Calculated properties

[DFT-r2SCAN] trigonal sodium lithium niobium selenide (NaLiNbSe2) (space group P3m1) (remark: doubtful: it includes the strain energy of another functional's geometry): E_form = -0.81 eV per atom
[DFT (LDA)] 4H-GeC (space group P63mc), started as P63mc (form 1): E_form = 0.38 eV per atom
[DFT-PBEsol] Nb (space group Im-3m), at 12 GPa: lattice parameter a = 3.205 Å, density = 9.370 g/cc, average nearest-neighbor distance ⟨dNN⟩ = 2.776 Å, shortest Nb–neighbor distance in the first coordination shell = 2.776 Å, largest Nb–ligand distance in the first coordination shell = 2.776 Å, volumetric strain = -5.548 % [lab value: Nb (Im-3m) at ambient pressure: a = 3.3 Å (293 K, X-ray diffraction); Nb (cubic, Im-3m) at ambient pressure: density 8.57 g/cm³ (298 K)]
[PBE+D3(BJ)] CsLaNF (space group R3m), +1.5% uniaxial strain along [11-20]: E(ε) − E(0) = 1.315 meV/atom, uniaxial stress (tension positive) = 1.223 GPa
[SevenNet-l3i5 (machine-learned potential)] tetragonal magnesium manganese selenide (MgMnSe2) (space group P-4m2), at 1.5 GPa: highest Γ-point phonon frequency of the simulation cell = 263.3 cm^-1
[DFT-PBE] Hf2NbMo2C5 (space group I4/mmm): E_form = -0.47 eV per atom
[PET-MAD-S 1.6 (machine-learned potential)] orthorhombic K5PS4Cl2 (space group Amm2): bulk modulus K = 16 GPa
[DFT-r2SCAN] orthorhombic thorium osmium boride (ThOs2B2) (space group Fddd), biaxially strained by +1% in the (010) plane (remark: without LO-TO splitting): maximum zone-center phonon frequency (no LO-TO splitting) = 778 cm^-1
[LDA (VWN)] trigonal Mg3P2 (magnesium phosphide) (space group P-3m1): direction-averaged hole mass mh (harmonic mean) = 0.289 m_e
[DFT-PBEsol] orthorhombic GaAlPSb (space group Pmm2): computed minimum direct energy gap = 0.316 eV
[rev-vdW-DF2] Ga4TeSe3 (space group P-3m1), P-3m1 order with 0% unlike pairs: volume per atom = 26.4 Å³/atom
[DFT-PBEsol] trigonal LaLuO3 (lanthanum lutetium oxide) (space group P3m1): density = 8.522 g/cc, average nearest-neighbor distance ⟨dNN⟩ = 2.255 Å, lattice parameter a = 3.729 Å, unit cell dimension c = 5.855 Å, avg. NN distance at the La site (7 neighbors) = 2.456 Å
[DFT (LDA)] monoclinic iridium cobalt platinum silicide (IrCo2PtSi4) (space group Pm) (remark: doubtful: it includes the strain energy of another functional's geometry): E_form = -0.72 eV per atom
[r2SCAN+D3(BJ)] hexagonal YTaP2Cl2 (space group P-6m2): volume per atom = 20.6 Å³/atom
[DFT-PBEsol] monoclinic platinum palladium silicide (Pt3PdSi4) (space group Pm), under biaxial strain of +2% in the (010) plane, other dimensions fixed: electronic density of states near the Fermi level (within about 0.2 eV) = 0.249 states/eV per atom, direction-averaged in-plane stress σip (positive for tension) = 7.540 GPa
[PBE+U] tetragonal CrNbO4 (chromium niobate) (space group I4_1md): lattice parameter a = 6.701 Å, unit cell dimension c = 6.122 Å
[DFT-HSE06] Al2SeS, free-standing 2D crystal, isotropic in-plane strain of -1.5%: computed band-gap energy = 2.74 eV
[rev-vdW-DF2] rhombohedral potassium aluminum tantalum chloride (K4AlTaCl12) (space group R-3m) (remark: doubtful: it includes the strain energy of another functional's geometry): E_form = -1.86 eV per atom
[rev-vdW-DF2] GeBi2Sb2Te7 (space group P-3m1), -3% uniaxial strain along [11-20]: volume per atom = 32.0 Å³/atom
[HSE03] Ga2NP (space group P-6m2), on the lattice of Al2NP: computed band-gap energy = 0.00 eV
[DFT-r2SCAN] HfSiO4 (space group Pmmm), at 5 GPa: lattice parameter a = 2.943 Å, cell length b = 6.356 Å, unit cell dimension c = 6.491 Å, density = 7.400 g/cc, average nearest-neighbor distance ⟨dNN⟩ = 1.874 Å, avg. NN distance at the Hf site (6 neighbors) = 2.003 Å [lab value: HfSiO4 (phase not stated) at ambient pressure: density 6.97 g/cm³]
[PET-OMat-S (machine-learned potential)] orthorhombic Fe-Co-Pt-Ni compound Fe2CoPtNi8 (space group Amm2): shear modulus (VRH average) = 88.97 GPa, VRH Young's modulus = 230.9 GPa
[PET-OMat-S (machine-learned potential)] hexagonal scandium indium gallium oxide (ScIn2GaO6) (space group P-6m2), at 4 GPa: volume per atom = 12.3 Å³/atom
[DFT-r2SCAN] orthorhombic cobalt nickel silicide (CoNi3Si8) (space group Pmmm): volume per atom = 12.8 Å³/atom